| crystal | system | method | remark | result |
|---|---|---|---|---|
| Rh(CH2CHCH2)(CO)2(ads) → Rh(CH2CHCH)(CO)2(ads) + H(ads) on RhAl(110) with mixed Al/Rh termination | - | r²SCAN+rVV10//rev-vdW-DF2 | the same calculation in rev-vdW-DF2 missed its lab check | activation energy from the adsorbed reactant 1.10 eV; transition-state level on the energy profile, with the gas-phase reactant as zero -2.23 eV |
| MoH* → Mo* + H* on Mo(111) | - | rev-vdW-DF2 | this method missed its lab check | activation energy from the adsorbed reactant 0.23 eV |
| breakup of surface-bound CH2NC into an adsorbed CHNC fragment and one hydrogen adatom on the scandium/silicon-terminated (010) face of ScSi (c the shortest axis, b the longest) | - | r²SCAN+rVV10//rev-vdW-DF2 | the same calculation in rev-vdW-DF2 missed its lab check | activation energy from the adsorbed reactant 1.16 eV |
| reaction Ru(dmbd)(CO)* → Ru(dmbd)* + CO* on Ru/Si-terminated CsCl-type RuSi(110) | dmbd: 2,3-dimethylbutadiene | RPBE//rev-vdW-DF2 | - | activation energy from the adsorbed reactant 0.70 eV |
| formation of cyclo[C(CH2CH3)CH2CH2CHCH]* and H* from cyclo[C(CH2CH3)CH2CH2CH2CH]* on the Ru(10-11) facet | - | RPBE//rev-vdW-DF2 | - | activation energy from the adsorbed reactant 0.31 eV; transition-state level on the energy profile, with the gas-phase reactant as zero 0.38 eV |
| CH3NHCCH2* → CH2CNHCH2* + H* on Co(0001) | - | r²SCAN+rVV10//rev-vdW-DF2 | the same calculation in rev-vdW-DF2 missed its lab check | activation energy from the adsorbed reactant 1.04 eV |
| SiH2F(ads) → SiH2(ads) + F(ads) on Si-terminated TaSi2(10-12) | - | RPBE//rev-vdW-DF2 | the surface itself rearranges | activation energy from the adsorbed reactant 0.36 eV |
| CH2NH2(a) → CH2NH(a) + H(a) on the Al-terminated (001) face of θ-CuAl2 | - | RPBE//rev-vdW-DF2 | - | activation energy from the adsorbed reactant 1.05 eV |